First-principles data

r²SCAN+rVV10 predicts that C6H14N4O2 [C2/c, No. 15] has an E_form of -0.39 eV/atom.
DFT (r2SCAN) gives Mg19Ba5Si12 [P-62m, No. 189] a plasma energy of 0.44 eV, an RMS Fermi velocity of 2.48 ×10⁵ m/s, a ρλ of 664 ×10⁻¹⁶ Ω m², a plasma frequency along the direction where it is lowest of 0.32 eV, a ħω_p (max) of 0.61 eV and a ρλ product along the best axis of 384 ×10⁻¹⁶ Ω m².